Calculated properties

MS1 run on β-ZnB4O7 (remark: doubtful: the cell isn't fully relaxed) finished: formation energy from the elements = -2.3 eV/atom
vdW-DF2 run on AlV4 (Fmmm) (remark: doubtful: it includes the strain energy of another functional's geometry) finished: formation energy from the elements = -0.1 eV/atom
GGA-PBEsol run on Ti8Co4SnSb3 (Cm) finished: formation energy from the elements = -0.4 eV/atom
PET-OMat-S+D3(BJ) (machine-learned potential) run on PtSrCl6 (R-3m) finished: formation energy from the elements = -1.5 eV/atom
r²SCAN run on PdPt4CrP (P4/mmm) finished: formation energy from the elements = -0.4 eV/atom
BEEF-vdW run on Cu6Ge (R-3m) finished: formation energy from the elements = 0.0 eV/atom
DFT-LDA run on BiInPd2Zr2 (I-42d) finished: formation energy from the elements = -0.6 eV/atom
WC run on Ag2ZnGeSe3Te (Ama2) (remark: doubtful: it includes the strain energy of another functional's geometry) finished: formation energy from the elements = -0.1 eV/atom
r²SCAN run on Fe2ZrSi2 (I4/mmm) (remark: doubtful: it includes the strain energy of another functional's geometry) finished: formation energy from the elements = -0.5 eV/atom
PET-OMat-S (machine-learned potential) run on TiCu2Al (P63/mmc) finished: formation energy from the elements = -0.3 eV/atom
PET-MAD-S 1.6 (machine-learned potential) run on Pb2Ir2Mg (Pmmn) finished: formation energy from the elements = 0.0 eV/atom
HSE run on CuTa2Ti (P4mm) (remark: doubtful: it includes the strain energy of another functional's geometry) finished: formation energy from the elements = 0.1 eV/atom
PET-MAD-S 1.6 (machine-learned potential) run on Hg2Au5Mg (I4/mmm) finished: formation energy from the elements = -0.2 eV/atom
HSE run on Zn2AgKF6 (P4/mmm) finished: formation energy from the elements = -2.3 eV/atom
GGA-PBEsol run on FeZrBC (P4/nmm) (remark: not the ground state) finished: formation energy from the elements = -0.6 eV/atom
r²SCAN run on FeV3Sc2 (P6_3/mmc) finished: formation energy from the elements = 0.1 eV/atom
PET-OMat-S (machine-learned potential) run on MoZr6 (R-3) finished: formation energy from the elements = 0.0 eV/atom
r²SCAN run on Tl2SbBi (P-4m2) finished: formation energy from the elements = 0.1 eV/atom
r²SCAN run on YbPt3B2 (P6/mmm) (remark: doubtful: two programs disagree under PBEsol) finished: formation energy from the elements = -0.7 eV/atom
DFT-LDA run on SnPb2MgTe3S (Pm) (remark: doubtful: it includes the strain energy of another functional's geometry) finished: formation energy from the elements = -0.5 eV/atom
HSE run on Ca4Au3Sb (I4/mmm) finished: formation energy from the elements = -0.8 eV/atom
MS-PBEl run on CoAlMoTi3 (Amm2) (remark: doubtful: it includes the strain energy of another functional's geometry) finished: formation energy from the elements = -0.3 eV/atom
TM run on Hf4TaN4 (I4/m) finished: formation energy from the elements = -1.6 eV/atom
DFT-LDA run on GaNiAuPt (P4/nmm) (remark: doubtful: it includes the strain energy of another functional's geometry) finished: formation energy from the elements = -0.3 eV/atom
DFT-LDA run on Al4Cu2Ni (Cmmm) finished: formation energy from the elements = -0.4 eV/atom
r²SCAN run on CuHg6 (R-3m) finished: formation energy from the elements = 0.1 eV/atom
GGA-PBEsol run on AgCs2SiBr5Cl (I4mm) finished: formation energy from the elements = -1.2 eV/atom
GGA-PBEsol run on tetragonal perovskite TiBaO3 finished: formation energy from the elements = -3.2 eV/atom; vs measured: formation enthalpy -1659.8 kJ/mol (298 K)
AM05 run on Ni2RuInC (P4/mmm) finished: formation energy from the elements = 0.0 eV/atom
rSCAN run on Al4Y2InN7 (R3m) (remark: doubtful: it includes the strain energy of another functional's geometry) finished: formation energy from the elements = -1.3 eV/atom
BEEF-vdW run on CdNbI4 (C2/m) (remark: doubtful: it includes the strain energy of another functional's geometry) finished: formation energy from the elements = -0.5 eV/atom
MS0 run on In4TeSeS2 (P1) (remark: doubtful: it includes the strain energy of another functional's geometry) finished: formation energy from the elements = -0.5 eV/atom